Relaxed structures from a DFT study of the reaction Co(Me-amd)2* → Co(CH3NC(CH2)NCH3)(Me-amd)* + H* on Si-terminated CoSi2(111) precovered with 2.0 Me-amd per nm²

They can include metastable forms and reference structures, such as a clean host or a free molecule. Learned potentials proposed many of the starting structures, and made any amorphous part.

A slab (C12Co48H27N6Si96), relaxed in rev-vdW-DF2 with the first 72 atoms held:
189
Lattice="13.1029 0 0 -6.5515 11.3475 0 0 0 30" pbc="T T F"
Si 4.368 0 6
Si 10.919 0 6
Si 1.092 1.891 6
Si 7.643 1.891 6
Si -2.184 3.783 6
Si 4.368 3.783 6
Si 1.092 5.674 6
Si 7.643 5.674 6
Si -2.184 7.565 6
Si 4.368 7.565 6
Si -5.46 9.456 6
Si 1.092 9.456 6
Co 2.184 0 6.772
Co 8.735 0 6.772
Co -1.092 1.891 6.772
Co 5.46 1.891 6.772
Co 2.184 3.783 6.772
Co 8.735 3.783 6.772
Co -1.092 5.674 6.772
Co 5.459 5.674 6.772
Co -4.368 7.565 6.772
Co 2.184 7.565 6.772
Co -1.092 9.456 6.772
Co 5.459 9.456 6.772
Si 0 0 7.544
Si 6.551 0 7.544
Si 3.276 1.891 7.544
Si 9.827 1.891 7.544
Si 0 3.783 7.544
Si 6.551 3.783 7.544
Si -3.276 5.674 7.544
Si 3.276 5.674 7.544
Si 0 7.565 7.544
Si 6.551 7.565 7.544
Si -3.276 9.456 7.544
Si 3.276 9.456 7.544
Si 2.184 0 9.088
Si 8.735 0 9.088
Si -1.092 1.891 9.088
Si 5.46 1.891 9.088
Si 2.184 3.783 9.088
Si 8.735 3.783 9.088
Si -1.092 5.674 9.088
Si 5.459 5.674 9.088
Si -4.368 7.565 9.088
Si 2.184 7.565 9.088
Si -1.092 9.456 9.088
Si 5.459 9.456 9.088
Co 0 0 9.861
Co 6.551 0 9.861
Co 3.276 1.891 9.861
Co 9.827 1.891 9.861
Co 0 3.783 9.861
Co 6.551 3.783 9.861
Co -3.276 5.674 9.861
Co 3.276 5.674 9.861
Co 0 7.565 9.861
Co 6.551 7.565 9.861
Co -3.276 9.456 9.861
Co 3.276 9.456 9.861
Si 4.368 0 10.633
Si 10.919 0 10.633
Si 1.092 1.891 10.633
Si 7.643 1.891 10.633
Si -2.184 3.783 10.633
Si 4.368 3.783 10.633
Si 1.092 5.674 10.633
Si 7.643 5.674 10.633
Si -2.184 7.565 10.633
Si 4.368 7.565 10.633
Si -5.46 9.456 10.633
Si 1.092 9.456 10.633
Si 0.001 0.012 12.172
Si 6.571 0.024 12.183
Si 3.236 1.883 12.173
Si 9.841 1.899 12.167
Si -0.05 3.774 12.2
Si 6.558 3.783 12.164
Si 9.832 5.637 12.187
Si 3.264 5.676 12.169
Si 6.569 7.538 12.183
Si 0.004 7.579 12.179
Si -3.275 9.447 12.176
Si 3.291 9.494 12.182
Co 4.352 3.778 12.908
Co 1.081 5.675 12.914
Co -2.184 7.551 12.929
Co 4.362 7.571 12.907
Co -5.46 9.46 12.922
Co 1.102 9.475 12.938
Co -2.186 11.337 12.916
Co 10.941 0.048 12.971
Co 1.051 1.902 12.993
Co 7.681 1.927 12.961
Co 7.661 5.635 13.004
Co 10.877 3.742 13.079
Si 5.451 1.898 13.602
Si 5.443 5.669 13.637
Si 2.184 0.006 13.679
Si 8.751 0.011 13.707
Si 2.172 3.789 13.68
Si -1.095 5.672 13.691
Si -4.36 7.557 13.658
Si 2.184 7.57 13.688
Si -1.085 9.451 13.691
Si 5.465 9.461 13.651
Si -1.085 1.892 13.868
Si 8.714 3.781 13.877
Si 4.348 3.766 15.198
Si 1.09 5.707 15.202
Si -2.164 7.572 15.245
Si 4.352 7.571 15.205
Si -5.426 9.471 15.228
Si 1.112 9.457 15.244
Si -2.158 11.324 15.23
Si 10.974 0.003 15.286
Si 1.073 1.888 15.327
Si 7.669 1.897 15.267
Si 7.66 5.62 15.35
Si 10.869 3.756 15.411
Co 5.511 1.846 15.843
Co 5.451 5.679 15.896
Co -4.354 7.565 15.926
Co 5.477 9.442 15.921
Co 2.233 0.035 15.963
Co 2.196 3.786 15.975
Co -1.119 5.664 15.978
Co 2.184 7.571 16.006
Co -1.064 9.44 16.001
Co 2.228 11.343 16.009
Co -1.061 1.883 16.401
Co 8.578 3.753 16.526
Si 9.793 1.817 16.641
Si 0.086 3.904 16.618
Si 3.266 5.682 16.617
Si 6.545 7.568 16.557
Si -3.261 9.459 16.62
Si 0.017 11.331 16.629
Si 3.39 1.944 16.706
Si -3.285 5.715 16.745
Si 0.007 7.533 16.681
Si 3.31 9.433 16.666
Si -6.488 11.257 16.702
Si 6.211 3.735 16.818
N -0.961 1.909 18.427
H 7.569 1.902 18.544
N 3.826 2.091 18.532
N 8.574 3.748 18.524
H -1.827 3.813 18.491
N 5.396 3.881 18.535
H 7.542 9.336 18.509
N 6.585 11.186 18.52
N 9.696 5.763 18.569
H -2.362 7.571 18.577
H 3.008 0.186 18.707
H 6.586 5.6 18.68
C 4.501 3.078 19.145
C -0.488 0.905 19.153
C 8.084 2.571 19.245
C -1.405 3.078 19.18
C 9.104 4.742 19.224
C 7.076 10.017 19.235
C 5.841 5.068 19.283
C -2.797 6.868 19.301
C 3.203 1.049 19.361
H 5.007 5.77 19.448
H 8.917 1.993 19.688
H -0.564 3.571 19.705
H 6.257 9.468 19.73
H 2.234 1.377 19.777
H 10.932 2.813 19.929
H -3.54 7.421 19.901
H 7.371 2.825 20.047
H -1.983 6.523 19.961
H -5.259 10.283 19.981
H 3.869 0.728 20.175
H 6.289 4.801 20.253
C 4.196 3.359 20.599
C -0.539 0.946 20.659
H 3.912 4.415 20.714
C 9.108 4.791 20.73
H 11.519 1.003 21.002
H -0.026 1.839 21.046
H 3.369 2.749 20.97
H 13.021 0.061 21.11
H 10.138 4.879 21.107
H 8.565 5.683 21.082
H 5.073 3.186 21.243
H 8.653 3.907 21.182
